Computed values

| Formula | Space group | System | Method | Remark | Isotropic ⁷³Ge hyperfine constant [MHz] | ⁷³Ge dipolar hyperfine constant T (A∥ = a_iso + 2T) [MHz] |
|---|---|---|---|---|---|---|
| germanium-I | - | substitutional Nb, at the measured lattice, charge -1, spin 1, about Td symmetry, nucleus: Ge with 3 Ge at 2.44 Å and 1 Nb at 2.53 Å, 2.53 Å from the atom with the most spin, mean of 4 alike | DD-PBE0 on HSE06 geometries | the isotropic part lacks core polarization | 14.5 | 0.38 |
| zinc-blende SiGe | - | Mn substitutional on Si, an ordered alloy, charge 0, spin 3/2, about C3v symmetry, nucleus: Ge with 3 Si at 2.37 to 2.40 Å and 1 Mn at 2.51 Å, 2.51 Å from the atom with the most spin, mean of 3 alike | PBEsol on HSE06 geometries | may be spin-contaminated; sensitive to the k-mesh; the isotropic part lacks core polarization | 10.8 | 2.03 |
| rutile GeO2 | P42/mnm | Hg on Ge's site, charge -1, spin 1/2, about D2h symmetry, nucleus: Ge with 6 O at 1.85 to 1.90 Å, 3.45 Å from the atom with the most spin, mean of 4 alike | HSE | the isotropic part lacks core polarization | 1.95 | -0.15 |
| bixbyite yttrium(III) oxide | - | Ge substitutional on Y neighboring the O self-interstitial, charge +2, spin 1/2, on the Y site with 6 O at a mean 2.28 Å, about C1 symmetry, nucleus: Ge with 5 O at 1.80 to 1.97 Å, part of the defect, 3.09 Å from the atom with the most spin | DD-PBE0 on HSE06 geometries | the isotropic part lacks core polarization | 1.10 | -0.06 |
| monoclinic zirconium oxide | - | Ge substitutional on Zr neighboring a N substitutional on O, charge 0, spin 1/2, on the O site with 3 Zr at a mean 2.09 Å, about C1 symmetry, nucleus: Ge with 5 O at 1.86 to 2.07 Å and 1 N at 1.93 Å, part of the defect, 1.93 Å from the atom with the most spin | r2SCAN on HSE06 geometries | this charge is never the stable one; the isotropic part lacks core polarization | 22.7 | 0.55 |